First-principles data

Formula	Symmetry	Case	Method	Result	observed
Pb8Tc2O11	P4/nnc, #126	-	DFT (r2SCAN)	formation energy -1.13 eV/atom	-
NaRu5Zn2Al2As	P4/nmm, #129	-	DFT (r2SCAN)	formation energy -0.30 eV/atom	-
Mg2Ni3Pt	R-3m, #166	(0001) surface plane	DFT (r2SCAN)	surface energy 1.71 J/m2	-
La11AgTa4O28	P2/m, #10	-	r2SCANh	formation energy -3.41 eV/atom	-
NbZnGaAl	Pmmm, #47	-	DFT (r2SCAN)	net magnetic moment 0.00 μB/atom	-
Co3Ni2	P4132, #213	-	DFT (r2SCAN)	largest atomic moment 2.03 μB; magnetisation 1.50 T; size of the spin polarisation at Fermi level 75 %; lead of parallel spins over the best other order 164 meV per magnetic atom	Ni0.4Co0.6 (alloy, fcc, Fm-3m): saturation magnetisation = 1.4 T
La7Al8ThO24	R32, #155	neutral oxygen-site vacancy	DFT (r2SCAN)	change of the net moment by a vacancy 0.00 μB	-
BeTe	F-43m	-	an optimally tuned hybrid (PBE-based, with a spin-orbit correction)	calculated excess of the least direct gap over the band gap, by the optimally tuned hybrid 1.80 eV	-
Rb8WMo8Sb6TeO48	C2, #5	gap: HSE06	the Bethe-Salpeter equation (on r2SCAN's bands)	binding energy of the lowest singlet exciton by the Bethe-Salpeter equation 0.602 eV; total oscillator strength of the first bright exciton 0.16 per nm³; best-polarised oscillator strength of the first bright exciton 0.5 per nm³; height of the lowest singlet exciton above the lowest triplet 299.2 meV	-
GeSi2N4	R-3, #148	-	DFT (r2SCAN)	volume 11.0 Å³/atom	-
RhAlGe	F-43m, #216	(331) surface plane	DFT (r2SCAN)	surface energy 1.27 J/m2	-
Heusler Ni2TiGa	-	(331) surface plane, nonmagnetic calculation	DFT (r2SCAN)	surface energy 2.07 J/m2	-
Fe2CoPt	P4/mmm, #123	(101) surface plane	DFT (r2SCAN)	surface energy 2.22 J/m2	-
Sc2TiO5	Pnma	-	DFT (r2SCAN)	net magnetic moment 0.00 μB/atom	-
VRu5Ir2	Amm2, #38	-	DFT (r2SCAN)	shear modulus 205 GPa; Young's modulus 510 GPa	-
Ru4Pt3	I4/mmm, #139	-	DFT (r2SCAN)	bulk modulus 302 GPa	-
YFeSi	P4/nmm, #129	-	DFT (r2SCAN)	formation energy -0.55 eV/atom	-
Y3IrO	Cmcm	(132) surface	DFT (r2SCAN)	work function 2.95 eV	-
Ir6In2PbB3	P-62m, #189	-	DFT (r2SCAN)	calculated band gap 0.00 eV	-
CsHf8Zr4N16	R-3m, #166	-	DFT (r2SCAN)	calculated band gap 0.00 eV	-
BaLa3Al4O12	Im-3m, #229	-	DFT (r2SCAN)	density 6.37 g/cm³; energy above competing phases 55 meV/atom; cohesive energy 6.51 eV/atom; states at Fermi level 0.43 per eV per atom	-
Ca5Zn7Mo6O30	P1	-	DFT (r2SCAN)	bulk modulus 71 GPa	-
HfTiWC3	Imm2, #44	-	DFT (r2SCAN)	bulk modulus 298 GPa	-
Li6InN3	P-1, #2	-	r2SCANh	volume 9.6 Å³/atom	-
AgZnSn2As4	I-4, #82	-	DFT (r2SCAN)	net magnetic moment 0.00 μB/atom	-
LuBiSc2(BO3)4	P1	-	DFT (r2SCAN)	volume 11.3 Å³/atom	-
Ba6Lu3Cu4InO10Se4	Cm	-	DFT (r2SCAN)	density 7.13 g/cm³; energy above competing phases 6 meV/atom; cohesive energy 5.34 eV/atom	-
gadolinium stannate	Fd-3m, #227	(111) surface plane	DFT (r2SCAN)	surface energy 1.38 J/m2	-
BaCaSi	Pnma, #62	-	hybrid DFT (HSE06)	calculated least direct gap 0.64 eV; calculated band gap with spin-orbit coupling 0.64 eV	-
Y2BiGaO7	Imma	-	DFT (r2SCAN)	density 6.81 g/cm³; energy above competing phases 30 meV/atom; cohesive energy 5.58 eV/atom	-
aluminum diboride	P6/mmm, #191	compare: mixture	LDA against the same mixture relaxed again	energy in LDA above the mixture of its competing phases 3 meV per atom	-
BaLa2O4	Pnma, #62	-	hybrid DFT (HSE06)	calculated least direct gap 4.66 eV; calculated band gap with spin-orbit coupling 4.53 eV; density 6.36 g/cm³; energy above competing phases 3 meV/atom	-